the gas-phase reaction Ir(NH$_{2}$)F$_{5}$ + NH$_{3}$ → Ir(NH$_{2}$)$_{2}$F$_{4}$ + HF was studied in CCSD(T)//ωB97X-D3(BJ) (remark: the same calculation in ωB97M-V missed its lab check on transition metals' reaction enthalpies; strong spin-orbit coupling is left out), where its enthalpy change from reactants to products at 298 K equals -83.9 kJ/mol.
Within DD-PBE0 on HSE06 geometries, Ir substituting for Hf in m-HfO$_{2}$ (charge -2, spin 1/2, about C1 symmetry, nucleus: Hf with 7 O at 2.05 to 2.27 Å and 1 Ir at 2.85 Å, 2.85 Å from the atom with the most spin) (remark: hardly checked against measurements for such a metal; this charge is never the stable one; the isotropic part lacks core polarization) is found to have an isotropic hyperfine coupling constant of ¹⁷⁷Hf of -5.28 MHz and a dipolar ¹⁷⁷Hf hyperfine coupling constant T (A∥ = a$_{iso}$ + 2T) of -0.43 MHz.
Within LAK on r²SCAN geometries, a Zn atom (bonded to 5 O; 3.06 Å from the defect) at interstitial H (charge -1; as H on metal; nearest metals Ga at 1.6 Å, Ga at 1.9 Å, Zn at 3.1 Å, In at 3.1 Å and Ga at 3.4 Å) in a-InGaZnO (In:Ga:Zn = 2:1:2) (remark: such values missed their lab check; a learned potential made the glass; usually not the lowest form at this charge; includes a lasting rearrangement of the glass) is found to have an electric quadrupole interaction constant C_Q(⁶⁷Zn) of -28.3 MHz.
Within scalar-relativistic MP2, an isolated system of one neutral osmium atom and one neutral mercury atom (collision: head-on, energy: CM frame, electronic state: lowest found) (remark: not checked against measurements; lacks spin-orbit coupling, which matters here; less sure, as one determinant describes the pair poorly) is found to have a turning-point distance for a collision energy of 1 eV of 2.273 Å, a turning-point distance for a collision energy of 3 eV of 2.084 Å and a turning-point distance for a collision energy of 10 eV of 1.827 Å.
Within HSE06 on r²SCAN geometries, a-SiOₓ, x = 1.75, with a single Mg interstitial (net charge +2, Fermi energy at midgap, cell average over ground-state sites) (remark: not checked against measurements; the glass is a bond-switching model) is found to have a solution energy with a gas-phase Mg atom as reference of -0.26 eV.
A Ga atom (bonded to 6 O at 1.95 to 2.09 Å) in amorphous Ga2O3 (defect-free, quenched sample 8) was studied in r²SCAN with semicore states (remark: such values missed their lab check; a learned potential made the glass), where its ⁷¹Ga C_Q equals -8.4 MHz.
Within r²SCAN+rVV10, the etch step *ZnF2 + HCl(g) → *ZnF2-Cl + H (on 1 O), where Cl is shared with Zn (HCl splitting its H-Cl bond) on fluorinated ZnO(10$\bar{1}$0) (wurtzite) with an F coverage of 11.9 nm⁻² (periodic slab with a lateral area of 1.34 nm²) (remark: not checked against measurements; no saddle was found; the barrier from the intact adsorbed state is unknown; the surface is metastable, as it has a lower form) is found to have a forward barrier from the starting geometry of the path of 0.00 eV.
interstitially incorporated Ta in amorphous Cu$_{50}$Zr$_{50}$ (initially placed in the largest voids and relaxed, averaged over sites) was studied in PBEsol on r²SCAN geometries (remark: not checked against measurements; a learned potential made the glass), where its dissolution energy relative to bulk Ta equals 1.15 eV and its E$_{sol}$(TS) of the lowest-barrier hop, ref. bulk Ta equals 2.07 eV.
The Si-Si pair ($\mathrm{Si_{Al}}$–$\mathrm{Si_{Al}}$) in alpha-Al$_{2}$O$_{3}$ (charge +1, spin 1/2, about C1 symmetry, nucleus: Al with 6 O at 1.84 to 1.98 Å, 3.36 Å from the atom with the most spin) was studied in DD-PBE0 on HSE06 geometries (remark: this charge is never the stable one; the isotropic part lacks core polarization), where its ²⁷Al Fermi contact coupling A$_{iso}$ equals 15.4 MHz and its b(²⁷Al) = (A$_{∥}$ − A$_{iso}$)/2 equals 1.12 MHz.
2H-stacked MoSe$_{2}$ (P63/mmc) in which iron substitutes for 4.17% of the molybdenum atoms (impurity density 6.7×10²⁰ cm⁻³) (bulk, supercell with neutral dopants, fixed undoped r2SCAN+rVV10 lattice, Wyckoff site symmetry mm2, spin-orbit coupling omitted) was studied in TASK on r²SCAN+rVV10 geometries (remark: not checked against measurements; another form is close in energy, and other methods may prefer it), where its mean energy of the minority-spin Fe d level in the conduction band above the valence band edge equals 1.81 eV, its bottom of the minority-spin Fe d level in the conduction band above the valence band edge equals 1.67 eV, its highest energy of the minority-spin Fe d-like states in the conduction band above the top of the valence band equals 1.92 eV, its degree of filling of the minority-spin iron d impurity level lying in the conduction band equals 0.0 % and its Fe weight of the minority-spin Fe d level in the CB equals 53 %.
Cleavage on the (100) plane of Cu3Pt in Pm-3m (L12 structure, cut between atomic planes 1.84 Å apart, with Cu and Pt outermost on one side and Cu on the other) was studied in RPBE on rescaled r²SCAN geometries (remark: not checked against measurements), where its relaxed work of separation W$_{sep}$ in the 1×1 surface cell (both surfaces combined) equals 2.81 J/m2, its unrelaxed cleavage energy (total for both faces) equals 2.84 J/m2 and its maximum traction under rigid separation (estimated at the r2SCAN peak-traction opening) equals 20.7 GPa.
Tc substituting for Sn in cassiterite (SnO$_{2}$) (lowest-energy structure taken separately for each charge) was studied in hybrid DFT (HSE06) (remark: the supercell may bias an open shell's anisotropy; not checked against measurements), where its lowest principal value of the force dipole tensor at defect charge q = +2, Fermi level at the top of the valence band (positive when it dilates the crystal) equals -10.8 eV, its P$_{2}$ (principal elastic dipole components ordered P$_{1}$ ≤ P$_{2}$ ≤ P$_{3}$, positive = expansive), q = +2, E$_{F}$ = E$_{VBM}$ equals -6.0 eV and its P$_{max}$(q = +2, E$_{F}$ = E$_{VBM}$), largest eigenvalue of the elastic dipole tensor (positive = expansion) equals -4.0 eV.